| Crystal | Case | Method | Remark | Quadrupole coupling C_Q of ⁶⁷Zn [MHz] |
|---|---|---|---|---|
| amorphous InGaZnO4 | Zn atom (bonded to 4 O; 2.52 Å from the defect) at an O vacancy (charge +2; the missing O was bonded to 2 In, 1 Ga and 1 Zn; nearest metals In at 2.3 Å, In at 2.3 Å, Zn at 2.5 Å, Ga at 2.9 Å and Ga at 3.2 Å) | LAK on r²SCAN geometries | such values missed their lab check; a learned potential made the glass | -36.1 |